Calculations on the reaction HfCp(OMe)3 → Hf(C5H5)(OMe)2* + OMe* (HfCp(OMe)3 = (cyclopentadienyl)trimethoxohafnium) at a full inhibitor layer of (dimethylamino)trimethylsilane (bound by SiMe3(NMe2) → SiC5H14N* + ½ H2; 2.0 per nm²) on clean tungsten (110) surface (cell footprint 1.48 nm², gas pressure set to 10 Pa) with transition-state theory on rev-vdW-DF2//r2SCAN+rVV10 (remark: not checked against measurements; a product has no bond to the surface, and might desorb; from a constrained structure, not a true saddle; its electronic state is in doubt; the inhibitors move aside, over an unknown barrier; the product can fall back, so it assumes a further step that takes 1 s; with estimated vibrations) yield a log₁₀ of the net reaction rate per surface site (s⁻¹) at 150 °C, side reactions ignored of -29.8, a log₁₀ of the net reaction rate per surface site (s⁻¹) at 250 °C, side reactions ignored of -27.7 and a log₁₀ of the net reaction rate per surface site (s⁻¹) at 350 °C, side reactions ignored of -26.3. Calculations on the reaction [C2F3O2]* + Ru(EtCp)2 → EtCp* + [C2F3O2]Ru(EtCp) (Ru(EtCp)2 = bis(ethylcyclopentadienyl)ruthenium) at a full inhibitor layer of CF3COOH (bound by CF3COOH + NH2* → C2O2F3* + NH3; 3.4 per nm²), less one molecule per cell, on a-Si$_{3}$N$_{4}$ slab terminated by NH$_{2}$ (4.3 nm⁻²) and NH (4.3 nm⁻²) (cell footprint 1.16 nm², gas pressure set to 10 Pa) with transition-state theory on ωB97M-V//r2SCAN+rVV10 (remark: not checked against measurements; from a constrained structure, not a true saddle; its edge-sharing tetrahedra may be unusually reactive; one patch of a glass that a learned potential made; the final products' energy is unknown; the slab has a lower form; with estimated vibrations) yield a log₁₀ of the net reaction rate per surface site (s⁻¹) at 150 °C, side reactions ignored of -50.9, a log₁₀ of the net reaction rate per surface site (s⁻¹) at 250 °C, side reactions ignored of -41.4 and a log₁₀ of the net reaction rate per surface site (s⁻¹) at 350 °C, side reactions ignored of -35.0. With transition-state theory on rev-vdW-DF2//r2SCAN+rVV10, we obtain for the reaction O-H* + HfCp(NMe2)3 → O-Hf(C5H5)(NMe2)2* + HNMe2 (HfCp(NMe2)3 = (cyclopentadienyl)tris(dimethylamido)hafnium) at a full inhibitor layer of acetic acid (bound by AcOH + OH* → C2H3O2* + H2O; 3.4 per nm²), less one molecule per cell, on amorphous SiO$_{2}$ surface with an OH density of 4.1 nm⁻² (cell footprint 1.45 nm², gas pressure set to 10 Pa) (remark: not checked against measurements; from a constrained structure, not a true saddle; one patch of a glass that a learned potential made; the slab has a lower form; with estimated vibrations) a log₁₀ of the net reaction rate per surface site (s⁻¹) at 150 °C, side reactions ignored of -3.9, a log₁₀ of the net reaction rate per surface site (s⁻¹) at 250 °C, side reactions ignored of -4.1 and a log₁₀ of the net reaction rate per surface site (s⁻¹) at 350 °C, side reactions ignored of -4.2. Calculations on the reaction O-H* + HfCp(NMe2)3 → O-Hf(C5H5)(NMe2)2* + HNMe2 (HfCp(NMe2)3 = (cyclopentadienyl)tris(dimethylamido)hafnium) on amorphous HfO$_{2}$ surface with an OH density of 6.7 nm⁻² (cell footprint 1.19 nm², gas pressure set to 10 Pa) with transition-state theory on ωB97M-V//r2SCAN+rVV10 (remark: r2SCAN+rVV10 missed its lab check on sticking probabilities; a lower path may exist; includes a rearrangement of the surface; one patch of a glass that a learned potential made) yield a log₁₀ of the net reaction rate per surface site (s⁻¹) at 150 °C, side reactions ignored of 4.1, a log₁₀ of the net reaction rate per surface site (s⁻¹) at 250 °C, side reactions ignored of 4.1, a log₁₀ of the net reaction rate per surface site (s⁻¹) at 350 °C, side reactions ignored of 4.0 and a log₁₀ of the net reaction rate per surface site (s⁻¹) at 450 °C, side reactions ignored of 4.0.